Calculated properties

Compound	Symmetry	Case	Theory	Remark	Result
GaSb (F-43m) with 6.25% of the Ga atoms replaced by Sn (1.1×10²¹ cm⁻³)	-	neutral impurity under periodic boundary conditions, site-symmetry group -43m, cell constrained to the undoped r2SCAN+rVV10 lattice	r2SCAN	not checked against measurements	average bond length around Sn 2.814 Å; displacement of the Sn atom from its ideal lattice site 0.00 Å; mean undoped-host bond length at the substitution site 2.643 Å
amorphous In-Ga-Zn oxide (In:Ga:Zn = 10:1:1)	-	In atom (bonded to 6 O; 2.90 Å from the defect) at interstitial H (charge +1; as a hydroxyl; nearest metals In at 2.7 Å, In at 2.7 Å, In at 2.9 Å, Zn at 3.1 Å and In at 3.1 Å)	LAK on r2SCAN geometries	such values missed their lab check, which had only other elements; a learned potential made the glass; the sign means little, as η is near 1	indium-115 quadrupolar coupling C_Q 179 MHz
W-substituted Zn$_{2}$SnO$_{4}$ (P$_{4122}$) (3.12% Zn-site substitution, [W] = 7.7×10²⁰ cm⁻³)	-	ordered array of neutral impurities, 6 nearest-neighbor O, pure host's r2SCAN lattice, local symmetry 2, spin-orbit coupling neglected	r2SCAN	not checked against measurements	impurity scattering potential for electrons (rms matrix element times cell volume) at q = 0.63 Å⁻¹ and 1.11 eV from the conduction band edge 18 eV Å³
individual zinc adatom on the surface of monolayer 1T-ZrS$_{2}$	-	-	r2SCAN+rVV10	may depend on the cell and k-mesh	d$_{min}$(adatom–S) at the lowest-energy adsorption site 2.23 Å; elevation above the unadsorbed surface's outermost atom at the energetically lowest site 0.74 Å; net Bader charge at the lowest-energy adsorption site 0.94 e; magnitude of the adatom's Hirshfeld magnetic moment (spin only) at the lowest-energy site 0.03 μ_B
Si$_{3}$Ge (P-4m2) with a substitutional C concentration of 1.9×10²⁰/cm³ (1.56% of Ge lattice sites)	-	ordered alloy, periodically repeated neutral dopants, lattice constants fixed at the undoped r2SCAN values, no SOC	LAK on r2SCAN geometries	not checked against measurements	folding-corrected conduction band slope dE/dk relative to the undoped band's, at the energy one electron per dopant would fill up to 0.99; Bloch character of the unfolded conduction band at the filling level for one electron per dopant atom 98 %; C contribution to the conduction band at the energy reached by filling it with one electron per dopant 0.6 %; projection of the pristine host conduction band onto the atom the dopant replaces, at the Fermi energy assuming one electron per dopant 0.6 %
a-In-Zn-O (cation ratio In:Zn = 1:2)	-	O atom (bonded to 1 In and 3 Zn; 3.15 Å from the defect) at an O vacancy (charge 0; the missing O was bonded to 5 Zn; nearest metals Zn at 1.7 Å, Zn at 1.8 Å, Zn at 2.0 Å, Zn at 2.1 Å and Zn at 2.5 Å)	HSE06 on r2SCAN geometries	such values missed their lab check; a learned potential made the glass; it may ionize in a larger cell	electric quadrupole coupling constant C_Q of the O-17 nucleus 2.81 MHz
HfO2	Pca21	Si on Hf's site next to a vacancy of O, charge -1, spin 1/2, on the O site with 3 Hf at a mean 2.10 Å, about C1 symmetry, nucleus: Hf with 6 O at 2.00 to 2.29 Å, 3.28 Å from the atom with the most spin	DD-PBE0 on HSE06 geometries	the electron may be partly the host's own; the isotropic part lacks core polarization	¹⁷⁷Hf Fermi contact hyperfine interaction 40.2 MHz; axial part (A∥ − A$_{iso}$)/2 of the ¹⁷⁷Hf hyperfine tensor 3.82 MHz
pristine Al(111) slab	-	gain peak (mostly the C-H stretch of CH3 bonded to N; the lower in wavenumber of 2 such) in the infrared difference spectrum (after less before, reacting groups only, field normal to the surface, 20 cm-1 line width) of the step SiMe3(NMe2) → SiMe3* + NMe2*, cell area 1.1 nm²	r2SCAN+rVV10	such values missed their lab check in r2SCAN+rVV10; the product may have lower forms	harmonic frequency ω 2907 1/cm
H-covered InN(0001)-2×2 with N adatoms	-	reaction GeH4(g) + H* → GeH3* + H2(g) (exchange with a surface group; the molecule's H atom bonds to the surface group's H atom, and the rest of the molecule stays on the surface) at a surface N adatom, 1.30 nm² cell	transition-state theory on HSE06-D3(BJ)//r2SCAN+rVV10	not checked against measurements; this method's largest rise lies between other states	log₁₀ of the first-order rate constant for reaction from the adsorbed state, in s⁻¹, at 400 °C -0.1; log₁₀ of the first-order rate constant for reaction from the adsorbed state, in s⁻¹, at 550 °C 1.9; log₁₀ of the first-order rate constant for reaction from the adsorbed state, in s⁻¹, at 700 °C 3.3
an O vacancy with added H near the interface of monoclinic HfO2(001) on amorphous SiO2	-	1.5 Å into the monoclinic HfO2 from interface 1	HSE06	one site in one model; a metastable level; the passivant doesn't stay bonded at the defect; the defect moves or rebonds away from this site; its depth differs with its charge; this method missed its lab check	E(+3/+2) − E$_{v}$, m-HfO$_{2}$ 3.92 eV; E(+2/+1) − E$_{v}$, m-HfO$_{2}$ 2.34 eV
N on O's site near the interface of SiO2 on the polar faces of Al0.25Ga0.75N	-	1.2 Å into the amorphous SiO2 from interface 2, the N face, (000-1), of Al0.25Ga0.75N against SiO2, at a site bonded to 2 Si	HISS	one site in one model; a metastable level in HSE06; includes a wider rearrangement of the stack; not converged with the cell's size; the same calculation in HSE06 missed its lab check	energy of the +1/0 transition level relative to the valence-band edge of Al$_{0.25}$Ga$_{0.75}$N 3.19 eV
tetragonal KNbO$_{3}$(001) thin film (space group P4mm) with platinum (001) top and bottom electrodes shorted together	-	thickness 16 cation planes, NbO$_{2}$ at the lower interface and KO at the upper, fcc Pt at the film's in-plane lattice constant, abrupt interfaces, one domain, P↑ pointing at the top interface	r2SCAN+rVV10	not checked against measurements; a band edge is near the Fermi level in r2SCAN+rVV10, so carriers may spill into the film	out-of-plane polarization ratio P$_{mid}$-film/P$_{bulk}$ 99 %
AsGaIn≡As• centre near the interface of Al$_{2}$O$_{3}$ on As-terminated In$_{0.5}$Ga$_{0.5}$As(001)	-	1.4 Å into the In0.5Ga0.5As from interface 2, the lower As-terminated (001) face of In0.5Ga0.5As against Al2O3, total charge 0, reaction: among the atoms of As-Cl + H2O, a step that breaks As-Cl, Al-O, Al-O and O-H and forms As-O, O-H, O-Al, Al-Cl and Al-O	r2SCAN	one path at one site in one model; an end point may not be fully relaxed; not checked against measurements	E$_{FS}$ relative to isolated neutral passivated site + H$_{2}$O(g) 0.68 eV
amorphous-phase Ga$_{2}$O$_{3}$	-	O atom (bonded to 3 Ga; 3.66 Å from the defect) at an O vacancy holding one H (charge -1; as H on metal; the missing O was bonded to 3 Ga; nearest metals Ga at 1.9 Å, Ga at 1.9 Å, Ga at 2.0 Å, Ga at 2.6 Å and Ga at 3.2 Å)	r2SCAN	such values missed their lab check; a learned potential made the glass; metals trap two of the electrons	electric quadrupole coupling constant C_Q of the O-17 nucleus 6.18 MHz; quadrupolar asymmetry parameter η$_{Q}$ 0.16
zirconium trialuminide	No. 139	D0₂₃, shear on the (001) plane in the [110] direction, remaining stress components relaxed to zero	r2SCAN	-	length of the most stretched Al–Al bond at 17.5% shear strain 3.195 Å; length of the most stretched Al–Al bond at 19.2% shear strain 3.244 Å; length of the most stretched Al–Al bond at 21% shear strain 3.299 Å; length of the most stretched Al–Al bond at 24.5% shear strain 3.462 Å
reaction Rh(Cp)* → Rh(cyclo[CCHCHCHCH])* + H* on Al/Rh-terminated RhAl(110) precovered with 4.9 AlCl per nm²	-	surface cell area 1.01 nm²	RPBE//rev-vdW-DF2	an adsorbed state may be short-lived	barrier height from the adsorbed reactant to the transition state 1.95 eV; transition-state energy relative to the separately adsorbed products 0.84 eV
the reaction SiHCl3* → SiCl3* + H* on Si-terminated tetragonal MoSi2(112) precovered with 1.8 C6H6 per nm²	-	1.65 nm² cell	RPBE//rev-vdW-DF2	any barrier to entering the layer is left out; only an estimate, as no saddle converged	apparent activation energy relative to the gas-phase reactant 1.00 eV
elementary step CH$_{3}$C(CH)(O)O* + * → CH$_{3}$C(C)(O)O* + H* on Ir(100)	-	-	harmonic transition-state theory on optB88-vdW//rev-vdW-DF2	the same calculation in rev-vdW-DF2 missed its lab check on barriers	200 °C forward rate constant, log10(k/s⁻¹) 5.7; 300 °C forward rate constant, log10(k/s⁻¹) 7.1; 400 °C forward rate constant, log10(k/s⁻¹) 8.0; common logarithm of the rate constant of the back reaction in s⁻¹ per site, at 300 °C and unit coverages 7.0
LiF (bulk)	Fm-3m	etch reaction LiF(s) + iPrOH(g) → Li(OiPr)(g) + HF(g)	rev-vdW-DF2//r2SCAN+rVV10	only r2SCAN+rVV10 has a lab check's verdict	overall reaction energy, normalized per atom removed 3.42 eV
hafnium nitride	No. 225	isolated [110] nanowire with a diameter of 0.43 nm, made, 4 atoms/cell, cell formula Hf$_{2}$N$_{2}$, 300 K, I ∥ wire axis	r2SCAN	not checked against measurements; magnetic here, unlike the bulk, perhaps spuriously; gapped, so only thermal carriers conduct and the value is very unsure	Sharvin conductance 0.000 G₀; specific ballistic conductance G$_{b}$/A 0.000 ×10¹⁵ S/m²; area-normalized ballistic conductance relative to bulk 0.000; bulk-normalized conductivity (CRTA, same τ as bulk) 0.000
hexagonal lanthanum oxide	-	Al$_{La}$–N$_{O}$ pair, charge +2, spin 1/2, on the O site with 4 La at a mean 2.39 Å, about C1 symmetry, nucleus: Al with 3 O at 1.78 Å and 1 N at 1.94 Å, part of the defect, 1.94 Å from the atom with the most spin	DD-PBE0 on HSE06 geometries	-	aluminum-27 nuclear quadrupole coupling eQV_zz/h -9.24 MHz; atomic spin population (Voronoi partitioning) 0.005 electrons
[Ba(C$_{5}$H$_{7}$O$_{2}$)(OH)(H$_{2}$O)$_{7}$]⁰(aq)	-	distorted bicapped square antiprismatic, singlet, ligand bound by 2 carbonyl O; ligand, in any protonation state: acetylacetonate	ωB97M-V/SMD//B3LYP-D4 with no outer waters	-	ε$_{HOMO}$ -8.502 eV; orbital energy of the possibly diffuse LUMO 0.377 eV; solvation energy ΔE$_{solv}$ in implicit solvent -136.4 kJ mol⁻¹; total dipole moment 11.11 D
zinc blende indium phosphide	No. 216	S$_{P}$–Vac$_{In}$ pair, ground-state configuration in each charge state	r2SCAN	-	relaxation volume in charge state -1 with the Fermi level at the valence band maximum -15.6 Å^3; relaxation volume of the defect with charge -1, electron chemical potential at the CBM -29.3 Å^3; min. slope of formation energy vs. (001) biaxial tensile strain across orientational variants of the defect, q = -1, E$_{F}$ = VBM 44 meV/%; maximum dE_f/dε over defect orientations for biaxial tensile strain in the (001) plane, q = -1, E$_{F}$ at the VBM 69 meV/%; rate of change of the formation energy with uniaxial-stress tensile strain along [110], q = -1, Fermi energy at the valence band edge, lowest value over orientations 14 meV/%; max ∂E$_{form}$/∂ε for [110] uniaxial stress, tension positive, maximum taken over orientations, charge state q = -1, ε$_{F}$ = VBM 55 meV/%
a-Ga-Zn-O (cation ratio Ga:Zn = 1:1)	-	Ga atom (with a share of the trapped electrons; neighbours O at 1.88 and 1.92 Å; H at 1.69 Å; nearest metal Ga at 2.47 Å; 1.09 Å from the defect) at an O vacancy holding one H (charge -1; as H on metal; the missing O was bonded to 2 Ga and 2 Zn; nearest metals Ga at 1.1 Å, Ga at 1.7 Å, Zn at 2.3 Å, Zn at 2.4 Å and Zn at 3.5 Å)	LAK ΔSCF on r2SCAN geometries	not checked against measurements; a learned potential made the glass; metals trap two of the electrons; without the cell's charged background, about 0.2 eV higher per unit of positive charge	Ga 2p core-level binding energy shift relative to the Ga average in the defect-free film -0.27 eV